Calculated properties

Calculations on orthorhombic La3SbN [No. 63] with r²SCAN yield a net magnetic moment μ of 0.0 μ_B/atom. With r2SCAN+rVV10, we obtain for RbTa2SbO8 [P2/c] a bulk modulus of 80 GPa.